Calculated properties

[PBEsol on rescaled r2SCAN geometries] TiSi2 (Fddd), cleavage on the (111) plane, C54 structure, axes b < a < c, cut between atomic planes 0.28 Å apart, with Si outermost on both sides (remark: not checked against measurements): relaxed work of separation W_sep in the 1×1 surface cell (both surfaces combined) = 3.79 J/m2
[LAK on r2SCAN geometries] a-InGaZnO4 (low density, 4.75 g/cc), O atom (neighbours Ga at 1.86 Å (which has 4 O), Ga at 1.87 Å (3 O), Ga at 1.94 Å (4 O); 3.0 Å from the defect) at an O vacancy (charge +1; the missing O was bonded to 1 Ga and 2 Zn; nearest metals Ga at 1.8 Å, Zn at 2.6 Å, Zn at 2.8 Å, In at 3.0 Å and Ga at 3.7 Å) (remark: not checked against measurements; a learned potential made the glass; this form is never the stable one in HSE06): A_iso(¹⁷O) = -47.7 MHz, smallest-magnitude principal value of the ¹⁷O hyperfine tensor = -36.1 MHz, oxygen-17 principal hyperfine parameter A of intermediate magnitude = -36.4 MHz, ¹⁷O HFC tensor principal value of greatest magnitude = -70.8 MHz
[r2SCAN-D4//ωB97X-D3(BJ)] the gas-phase dissociative ionization e⁻ + EtCOMe → CH3CH2C(O)CH2 + H⁺ + 2 e⁻, parent molecule: 2-butanone: thermochemical onset at 0 K = 17.46 eV
[detailed balance with unit sticking on r2SCAN+rVV10//rev-vdW-DF2] RhCl3 adsorbed on Rh(111) (remark: the same calculation in rev-vdW-DF2 missed its lab check on binding energies; some starts fell apart, so it may be short-lived; the slab's lower magnetic state isn't used): log10(k_des/s⁻¹) at 200 °C = -38.2, log10(k_des/s⁻¹) at 300 °C = -28.5, log10(k_des/s⁻¹) at 400 °C = -21.7
[HSE06] beta-Si3N4 (P6_3/m), Ge on the N site, on N bonded to 3 Si at 1.74 Å on average, magnetization 0 μB per cell at charge +3 and 1 μB per cell at charge +2, not the lowest-energy form at charge +2 (remark: it has rearranged away from the named sites; one charge is never the lowest (negative U); such energies were too low in their lab check): vertical optical emission energy, conduction band to defect, charge +3 before capture = 3.41 eV, vertical electron photoionization energy of the defect in charge state +2 = 5.76 eV, optical ionization energy (vertical) for hole detrapping from charge +3 = 2.36 eV
[r2SCAN+SOC] LuPtGe (lutetium platinum germanide) (Pnma), r2SCAN-relaxed structure, b < a < c: areal ballistic conductance for transport normal to the (001) plane = 0.297 ×10¹⁵ S/m², areal ballistic conductance for transport normal to the (100) plane = 0.341 ×10¹⁵ S/m², areal ballistic conductance for transport normal to the (010) plane = 0.550 ×10¹⁵ S/m², areal ballistic conductance for transport normal to the (110) plane = 0.493 ×10¹⁵ S/m², areal ballistic conductance for transport normal to the (101) plane = 0.329 ×10¹⁵ S/m², areal ballistic conductance for transport normal to the (011) plane = 0.500 ×10¹⁵ S/m²
[DD-r2SCAN] beta-Ga2O3 (C2/m), Pd on Ga's site, in its lowest form at each charge (remark: not checked against measurements): trace of the relaxation volume tensor for q = +1, E_F at the VBM = 1.3 Å3, relaxation volume in charge state +1 with the Fermi level at the conduction band minimum = 8.5 Å3, linear strain dependence of the formation energy under in-plane biaxial tension on (001), defect charge +1, Fermi level pinned at the valence band edge = -13 meV/%, linear coefficient of E_f(ε) for uniaxial stress in the [100] direction, ε > 0 in tension, charge state +1, ε_F at the VBM = 7 meV/%
[optB86b-vdW on r2SCAN geometries] Ta (P4_2/mnm), Ru_i migration (remark: the same calculation in r2SCAN missed its lab check): highest saddle-point energy relative to the substitutional solute = 4.21 eV
[r2SCAN+rVV10] a-SiO2 (normal density, bond-switching model), one CO2 molecule, static, min.-energy site, 1 cell, d(center–nearest atom) = 2.68 Å in pristine glass, min. contact d(C···O) = 2.73 Å (remark: the glass is a bond-switching model): total Bader charge of the molecule = -0.04 e, longest intramolecular bond length = 1.169 Å, displacement of the most displaced atom of the amorphous host = 0.13 Å, deformation energy of the glass = 0.04 eV
[r2SCAN+rVV10] MeCHO adsorbed on diamond(100)-(2×1), with one H on each dimer atom, molecular adsorption, coverage 0.99 nm⁻²: min. nonbonded d(C···H), C in adsorbate, H in surface = 2.64 Å, largest-magnitude change in C-O bond length on adsorption (signed) = 0.003 Å, largest-magnitude change in C-H bond length on adsorption (signed) = 0.002 Å, largest Δr(C–C) upon adsorption = -0.001 Å
[optB88-vdW on rev-vdW-DF2 geometries] clean Mo(110) single-crystal surface, ordered monolayer of the alcohol C12H26O (R-OH → RO* + ½ H2, R = dodecyl), coverage 3.58 molecules nm⁻², 1 per surface cell (remark: not checked against measurements; noisy by about 0.05 eV): work function of the surface without the monolayer = 4.85 eV
[CCSD(T)//ωB97X-D3(BJ)] the gas-phase ion-pair formation e⁻ + BCl2(NCO) → BCl2⁺ + NCO⁻ + e⁻ (remark: not checked against measurements): thermochemical onset at 0 K = 9.43 eV
[ωB97M-V//ωB97X-D3(BJ)] gas-phase metathesis of WCl6 with SiH3N(CH3)2 to form W(N(CH3)2)Cl5 and SiH3Cl (remark: not checked against measurements; part of the path wasn't followed, so the barrier may be higher): ΔH‡ (298 K, singlet path, vs. separated reactants) = 78.7 kJ/mol
[r2SCAN+rVV10//rev-vdW-DF2] the reaction CH3C(C)CH* → CH3CC* + CH* on Si-terminated TaSi2(10-12) (remark: not checked against measurements): reaction energy relative to isolated adsorbed species, without coadsorbate interactions = 0.27 eV
[ωB97X-D3(BJ)] gas-phase oxidative addition of NH3 to Rh(acac) giving RhH(acac)(NH2), acac: acetylacetonate: N···H distance for the cleaved bond in the product = 2.30 Å, residual N···H Mayer bond order in the product after cleavage of that bond = 0.07, new Rh–N bond length in the product = 1.87 Å, MBO of the newly formed Rh–N bond in the product = 1.13, new Rh–H bond length in the product = 1.50 Å, MBO of the newly formed Rh–H bond in the product = 0.95
[r2SCAN+SOC + Boltzmann transport] NiAs-type SnIr (remark: the same calculation in r2SCAN missed its lab check): phonon-limited electrical resistivity along a at 673 K = 23.0 micro-ohm cm, ρ_c(673 K), phonon-limited = 51.6 micro-ohm cm, directionally averaged electron-phonon resistivity at 673 K = 28.3 micro-ohm cm
[LC-ωPBE-D3(BJ)/SMD//B3LYP-D4] HF2⁻-mediated Si–O bond scission in the SiO2 model cluster Si(OH)3-OSi(OH)3 in water, 1 further explicit water, etchant at 1 mol/L, associative path (remark: this method missed its lab check; with so few waters the separated reactants lie too high, so the etchant seems too reactive): Δ‡G at 25 °C (greatest increase from the reactants or any preceding local minimum) = 39.3 kJ/mol, common logarithm of the transition-state theory (TST) rate per bond per second in 1 molar etchant at 25 °C = 5.9
[PBEsol] superlattice of alternating (111) layers of perovskite SrTiO3 and SrHfO3, P21/c structure, 1/1 cation layers per period, no external stress, a ≤ b ≤ c in pseudocubic notation (remark: the same calculation in r2SCAN+rVV10 missed its lab check; omits the quantum motion that keeps real SrTiO3 non-polar): soft phonon frequency for polarization along a = 131 cm⁻¹, polar soft-mode frequency ω_SM along b = 172 cm⁻¹, soft-mode frequency ω_s in the c direction = 172 cm⁻¹, soft-mode fraction of the ionic dielectric tensor component ε_ion,aa = 0.30, relative contribution of the soft mode to the lattice dielectric constant along b = 0.24, fraction of the c-axis ionic permittivity due to the soft mode = 0.24
[CCSD(T)//ωB97X-D3(BJ)] dissociative attachment process e + SbHBr → H + SbBr⁻ in the gas phase (remark: not checked against measurements): thermochemical onset at 0 K = 0.88 eV
[r2SCAN+rVV10] W_5/TiC(100) (clean surface), putative global minimum, unreacted with the surface (remark: this method missed its lab check; rests on an intact structure that is metastable against reacting with the surface): splitting energy into 3-atom + 2-atom adsorbed clusters = 3.84 eV
[r2SCAN+rVV10] (100) surface of tetragonal (P42/nmc) ZrO2, indexed on the primitive cell, bare, lowest termination found (remark: not checked against measurements): surface energy = 1.65 J/m²
[rev-vdW-DF2] N2 adsorbed on Ir(211) with an F precoverage of 11.0 nm⁻², supercell area of 1.09 nm² (remark: the layer rearranges into a higher form than its reference, and a lower one may exist): smallest bond length between N of the adsorbate and Ir of the surface = 1.99 Å, N–N bond distance in the adsorbate = 1.11 Å
[r2SCAN+rVV10 with PBEsol's Born charges and ε∞] perovskite SrHfO3 with 1 Ca for Hf and 1 O vacancy in 8 formula units, lowest arrangement found, stress-free, space group P1, pseudocubic axes a ≤ b ≤ c, single domain at 0 K and fixed strain (remark: not checked against measurements): effective dielectric constant along the a axis over a ±1 MV/cm field range = 30.2, P(1 MV/cm) − P(0) along a in the stiffer sense = 2.58 μC/cm², energy stored per unit volume at 1 MV/cm along a, in the less easily polarised sense = 1.30 J/cm³, induced polarization P_ind (1 MV/cm, E ∥ a, softer sense) = 2.59 μC/cm², capacitive energy density at an a-axis electric field of 1 MV/cm with the softer polarity = 1.28 J/cm³
[PBEsol on r2SCAN+rVV10 geometries] unsupported (100) nanosheet comprising 12 cationic layers of orthorhombic Pca21-HfO2, polar c axis, bare surfaces (remark: not checked against measurements): surface formation energy (mean of both faces) = 1.64 J/m2, energy with respect to the bulk monoclinic (P21/c) phase = 275.2 meV per cation, bulk energy of the parent phase with respect to monoclinic P21/c bulk = 60.0 meV per cation, magnitude of the vacuum-level step across the film = 0.00 eV
[rev-vdW-DF2] surface reaction Al(CH3)F_ads → Al(CH3)_ads + F_ads on NiAl(110), Al/Ni termination (remark: this method missed its lab check; the top lies below the separated reactants or products): forward barrier E_a,fwd, referenced to the adsorbed reactant = 0.71 eV
[r2SCAN] amorphous In2O3, In atom (bonded to 5 O; to 6 O without the defect; 2.14 Å from the defect) at an O vacancy (charge 0; the missing O was bonded to 4 In; nearest metals In at 1.6 Å, In at 2.1 Å, In at 2.1 Å and In at 2.7 Å) (remark: not checked against measurements; a learned potential made the glass; it may ionize in a larger cell; with the core hole its sign may differ): initial-state indium 1s core-electron binding energy minus its mean value in the film without defects = 0.15 eV, initial-state chemical shift of the In 1s XPS binding energy from the same atom's defect-free value = 0.33 eV
[PBE0-D3(BJ)//ωB97X-D3(BJ)] product-side complex on the gas-phase ligand-exchange pathway from In(CH3)3 + SiCl4 to In(CH3)2Cl + SiCl3CH3, singlet spin state (remark: not checked against measurements): relative enthalpy at 298 K (vs. separated reactants) = -123.0 kJ/mol
[transition-state theory on rev-vdW-DF2//r2SCAN+rVV10] H-terminated Si(100)-(2×1) with one H per dimer atom, reaction Si-H* + B2H6 → Si-B2H5* + H2 (ligand exchange on a hydrogen-ended surface), 1.18 nm² supercell (remark: not checked against measurements; other bonds change too): log10 of the rate constant in s⁻¹ from the adsorbed state at 300 °C = 1.4
[r2SCAN] zinc-blende GaAs (F-43m), Cr on the Ga site, spin magnetic moments of 3 and 4 μB in charge states 0 and -1, respectively (remark: such values missed their lab check): lattice relaxation energy in charge state 0, starting from the relaxed structure of charge state -1 = 0.12 eV, HR factor, q = 0, starting at the q = -1 geometry = 8.7, effective vibrational energy ħΩ of the charge 0 state along the 0/-1 configuration coordinate = 13 meV, lattice relaxation energy in charge state -1, starting from the relaxed structure of charge state 0 = 0.12 eV, HR factor, q = -1, starting at the q = 0 geometry = 8.5, effective vibrational energy ħΩ of the charge -1 state along the 0/-1 configuration coordinate = 13 meV
[rev-vdW-DF2] cyclo[CH(SiI2)CHCHCHCH]* -> cyclo[CH(SiI)CHCHCHCH]* + I* on Si-terminated NiSi2(111) (remark: this method missed its lab check): forward barrier E_a,fwd, referenced to the adsorbed reactant = 0.51 eV
[r2SCAN] 1H-AlCaSi, after r2SCAN structural relaxation: Fermi velocity averaged over the Fermi surface = 7.29 ×10⁵ m/s
[LDA] tetragonal polymorph of Hf0.5Zr0.5O2 (P42/nmc) with titanium replacing 6.25% of the host cations, -2% biaxial strain relative to the polar phase's (001) plane, lowest-energy orientation for this phase, one Hf15Zr15Ti2O64 SQS cell (remark: not checked against measurements): one third of the trace of the optical dielectric tensor = 5.52